DFT results

According to r2SCAN shifted to the HSE06 gap, Sr2Cu2US5 (strontium copper uranium sulfide) in C2/m has a calculated E_onset − E_g of 0.14 eV, a direct absorption onset at α = 10 μm⁻¹ of 2.67 eV, a direct absorption coefficient at 589 nm of 7.9 per μm and a theoretical maximum power conversion efficiency of a 0.5 μm thick solar cell from direct absorption of 24.2 %.
At the r2SCAN+rVV10 shifted to the HSE06 gap level, Zr2TiSe6 (zirconium titanium selenide) in C2/m shows a calculated E_onset − E_g of 0.41 eV, a direct absorption onset at α = 10 μm⁻¹ of 1.49 eV, a direct absorption coefficient at 589 nm of 42 per μm and a theoretical maximum power conversion efficiency of a 0.5 μm thick solar cell from direct absorption of 15.9 %.
At the r2SCAN+rVV10 shifted to the HSE06 gap level, C21H14BrNO in P-1 shows a calculated E_onset − E_g of 0.03 eV, a direct absorption onset at α = 10 μm⁻¹ of 2.41 eV, a direct absorption coefficient at 589 nm of 0.00 per μm and a theoretical maximum power conversion efficiency of a 0.5 μm thick solar cell from direct absorption of 13.2 %.
At the r2SCAN+rVV10 shifted to the HSE06 gap level, MgAl2Te4 (magnesium aluminum telluride) in R-3m shows a calculated E_onset − E_g of 0.39 eV, a direct absorption onset at α = 10 μm⁻¹ of 3.15 eV, a direct absorption coefficient at 589 nm of 1.0 per μm and a theoretical maximum power conversion efficiency of a 0.5 μm thick solar cell from direct absorption of 16.0 %.
According to r2SCAN+rVV10 shifted to the HSE06 gap, UTeBr in Pmmn has a calculated E_onset − E_g of 0.04 eV, a direct absorption onset at α = 10 μm⁻¹ of 1.76 eV, a direct absorption coefficient at 589 nm of 22 per μm and a theoretical maximum power conversion efficiency of a 0.5 μm thick solar cell from direct absorption of 28.1 %.
At the r2SCAN shifted to the HSE06 gap level, PbBiSbO6 in P-31c shows a calculated E_onset − E_g of 0.46 eV, a direct absorption onset at α = 10 μm⁻¹ of 3.34 eV, a direct absorption coefficient at 589 nm of 0.00 per μm and a theoretical maximum power conversion efficiency of a 0.5 μm thick solar cell from direct absorption of 4.8 %.
According to r2SCAN shifted to the HSE06 gap, MgBiAtO6 in P312 has a calculated E_onset − E_g of 0.07 eV, a direct absorption onset at α = 10 μm⁻¹ of 1.76 eV, a direct absorption coefficient at 589 nm of 23 per μm and a theoretical maximum power conversion efficiency of a 0.5 μm thick solar cell from direct absorption of 30.3 %.
At the r2SCAN shifted to the HSE06 gap level, Li2AgTcF8 in Cmmm shows a calculated E_onset − E_g of 0.03 eV, a direct absorption onset at α = 10 μm⁻¹ of 2.56 eV, a direct absorption coefficient at 589 nm of 0.00 per μm and a theoretical maximum power conversion efficiency of a 0.5 μm thick solar cell from direct absorption of 15.2 %.
According to r2SCAN+U shifted to the HSE06 gap, Cr2Ti3Nb(PO4)6 in P1 has a calculated E_onset − E_g of 0.00 eV, a direct absorption onset at α = 10 μm⁻¹ of 1.42 eV, a direct absorption coefficient at 589 nm of 0.63 per μm and a theoretical maximum power conversion efficiency of a 0.5 μm thick solar cell from direct absorption of 23.4 %.
According to r2SCAN+rVV10 shifted to the HSE06 gap, K7O2Br3 in I4/mmm has a calculated E_onset − E_g of 0.15 eV, a direct absorption onset at α = 10 μm⁻¹ of 5.68 eV, a direct absorption coefficient at 589 nm of 0.00 per μm and a theoretical maximum power conversion efficiency of a 0.5 μm thick solar cell from direct absorption of 13.9 %.
According to r2SCAN+U shifted to the HSE06 gap, Ag2NiMnO4 (silver nickel manganese oxide) in P2/m has a calculated E_onset − E_g of 0.47 eV, a direct absorption onset at α = 10 μm⁻¹ of 2.14 eV, a direct absorption coefficient at 589 nm of 5.8 per μm and a theoretical maximum power conversion efficiency of a 0.5 μm thick solar cell from direct absorption of 19.5 %.
At the r2SCAN+rVV10 shifted to the HSE06 gap level, Fr2MnTiS4 (francium manganese titanium sulfide) in Fddd shows a calculated E_onset − E_g of 0.51 eV, a direct absorption onset at α = 10 μm⁻¹ of 3.60 eV, a direct absorption coefficient at 589 nm of 0.00 per μm and a theoretical maximum power conversion efficiency of a 0.5 μm thick solar cell from direct absorption of 3.8 %.
According to r2SCAN+rVV10 shifted to the HSE06 gap, NaRbAsS3 in C2/m has a calculated E_onset − E_g of 0.07 eV, a direct absorption onset at α = 10 μm⁻¹ of 2.86 eV, a direct absorption coefficient at 589 nm of 0.00 per μm and a theoretical maximum power conversion efficiency of a 0.5 μm thick solar cell from direct absorption of 10.7 %.
At the r2SCAN+rVV10 shifted to the HSE06 gap level, Ba8Bi5F (barium bismuth fluoride) in I-4 shows a calculated E_onset − E_g of 0.26 eV, a direct absorption onset at α = 10 μm⁻¹ of 1.78 eV, a direct absorption coefficient at 589 nm of 36 per μm and a theoretical maximum power conversion efficiency of a 0.5 μm thick solar cell from direct absorption of 24.0 %.
At the r2SCAN shifted to the HSE06 gap level, Sr4AlRuO8 (strontium aluminum ruthenium oxide) in Cmmm shows a calculated E_onset − E_g of 0.25 eV, a direct absorption onset at α = 10 μm⁻¹ of 2.92 eV, a direct absorption coefficient at 589 nm of 0.00 per μm and a theoretical maximum power conversion efficiency of a 0.5 μm thick solar cell from direct absorption of 7.8 %.
At the r2SCAN shifted to the HSE06 gap level, stannite GaZn2CuSe4 in I-42m shows a calculated E_onset − E_g of 0.07 eV, a direct absorption onset at α = 10 μm⁻¹ of 3.03 eV, a direct absorption coefficient at 589 nm of 3.4 per μm and a theoretical maximum power conversion efficiency of a 0.5 μm thick solar cell from direct absorption of 24.4 %.